## Tl$_4$In$_2$Se$_5$ (P2$_1$/c)
a learned potential, quasi-harmonic to first order, on a structure that the potential relaxed and DFT didn't results
average linear thermal expansion coefficient at 300 K (machine-learning potential): 25.8 ×10⁻⁶ K⁻¹
mean Grüneisen constant at 300 K using a machine-learned force field: 1.52
MLIP-predicted isochoric thermal pressure coefficient at 300 K: 2.19 MPa/K

## CuZr$_2$N$_3$ (R-3m)
a learned potential, quasi-harmonic to first order, on a structure that the potential relaxed and DFT didn't results
average linear thermal expansion coefficient at 300 K (machine-learning potential): 3.4 ×10⁻⁶ K⁻¹
average coefficient of linear thermal expansion between 300 and 1000 K from a machine-learned interatomic potential: 4.6 ×10⁻⁶ K⁻¹
mean Grüneisen constant at 300 K using a machine-learned force field: 0.85
MLIP-predicted isochoric thermal pressure coefficient at 300 K: 2.03 MPa/K
a-axis CTE at 300 K (MLIP): 4.8 ×10⁻⁶ K⁻¹
linear thermal expansion coefficient along the b axis at 300 K from a machine-learned potential: 4.8 ×10⁻⁶ K⁻¹

## ZrNbO$_3$N (P2$_1$)
a learned potential, quasi-harmonic to first order, on a structure that the potential relaxed and DFT didn't results
average linear thermal expansion coefficient at 300 K (machine-learning potential): 6.1 ×10⁻⁶ K⁻¹
average coefficient of linear thermal expansion between 300 and 1000 K from a machine-learned interatomic potential: 7.5 ×10⁻⁶ K⁻¹
mean Grüneisen constant at 300 K using a machine-learned force field: 1.46
MLIP-predicted isochoric thermal pressure coefficient at 300 K: 4.04 MPa/K

## In$_5$Al$_7$O$_{18}$ (P-31m)
a learned potential, quasi-harmonic to first order, on a structure that the potential relaxed and DFT didn't results
average linear thermal expansion coefficient at 300 K (machine-learning potential): 5.1 ×10⁻⁶ K⁻¹
average coefficient of linear thermal expansion between 300 and 1000 K from a machine-learned interatomic potential: 6.8 ×10⁻⁶ K⁻¹
mean Grüneisen constant at 300 K using a machine-learned force field: 1.18
MLIP-predicted isochoric thermal pressure coefficient at 300 K: 3.28 MPa/K
a-axis CTE at 300 K (MLIP): 6.0 ×10⁻⁶ K⁻¹
linear thermal expansion coefficient along the b axis at 300 K from a machine-learned potential: 6.0 ×10⁻⁶ K⁻¹

## Be3(BO3)(CO3)(OH) (P1)
a learned potential, quasi-harmonic to first order, on a structure that the potential relaxed and DFT didn't results
average linear thermal expansion coefficient at 300 K (machine-learning potential): 4.0 ×10⁻⁶ K⁻¹
average coefficient of linear thermal expansion between 300 and 1000 K from a machine-learned interatomic potential: 6.7 ×10⁻⁶ K⁻¹
mean Grüneisen constant at 300 K using a machine-learned force field: 0.50
MLIP-predicted isochoric thermal pressure coefficient at 300 K: 1.18 MPa/K

## MnAl$_2$O$_5$ (Cmcm)
a learned potential, quasi-harmonic to first order, on a structure that the potential relaxed and DFT didn't results
average linear thermal expansion coefficient at 300 K (machine-learning potential): 5.2 ×10⁻⁶ K⁻¹
average coefficient of linear thermal expansion between 300 and 1000 K from a machine-learned interatomic potential: 7.1 ×10⁻⁶ K⁻¹
mean Grüneisen constant at 300 K using a machine-learned force field: 1.11
MLIP-predicted isochoric thermal pressure coefficient at 300 K: 3.15 MPa/K
a-axis CTE at 300 K (MLIP): 0.3 ×10⁻⁶ K⁻¹
linear thermal expansion coefficient along the b axis at 300 K from a machine-learned potential: 7.4 ×10⁻⁶ K⁻¹

## trirutile Al$_2$TeO$_6$
a learned potential, quasi-harmonic to first order, on a structure that the potential relaxed and DFT didn't results
average linear thermal expansion coefficient at 300 K (machine-learning potential): 4.3 ×10⁻⁶ K⁻¹
average coefficient of linear thermal expansion between 300 and 1000 K from a machine-learned interatomic potential: 6.1 ×10⁻⁶ K⁻¹
mean Grüneisen constant at 300 K using a machine-learned force field: 1.05
MLIP-predicted isochoric thermal pressure coefficient at 300 K: 2.94 MPa/K
a-axis CTE at 300 K (MLIP): 4.6 ×10⁻⁶ K⁻¹
linear thermal expansion coefficient along the b axis at 300 K from a machine-learned potential: 4.6 ×10⁻⁶ K⁻¹

## TaNb3N4 (P-6m2)
a learned potential, quasi-harmonic to first order, on a structure that the potential relaxed and DFT didn't results
average linear thermal expansion coefficient at 300 K (machine-learning potential): 4.1 ×10⁻⁶ K⁻¹
average coefficient of linear thermal expansion between 300 and 1000 K from a machine-learned interatomic potential: 5.2 ×10⁻⁶ K⁻¹
mean Grüneisen constant at 300 K using a machine-learned force field: 1.48
MLIP-predicted isochoric thermal pressure coefficient at 300 K: 4.14 MPa/K
a-axis CTE at 300 K (MLIP): 4.3 ×10⁻⁶ K⁻¹
linear thermal expansion coefficient along the b axis at 300 K from a machine-learned potential: 4.3 ×10⁻⁶ K⁻¹

## HfW$_4$C$_5$ (R-3m)
a learned potential, quasi-harmonic to first order, on a structure that the potential relaxed and DFT didn't results
average linear thermal expansion coefficient at 300 K (machine-learning potential): 3.9 ×10⁻⁶ K⁻¹
average coefficient of linear thermal expansion between 300 and 1000 K from a machine-learned interatomic potential: 5.0 ×10⁻⁶ K⁻¹
mean Grüneisen constant at 300 K using a machine-learned force field: 1.54
MLIP-predicted isochoric thermal pressure coefficient at 300 K: 4.21 MPa/K
a-axis CTE at 300 K (MLIP): 4.2 ×10⁻⁶ K⁻¹
linear thermal expansion coefficient along the b axis at 300 K from a machine-learned potential: 4.2 ×10⁻⁶ K⁻¹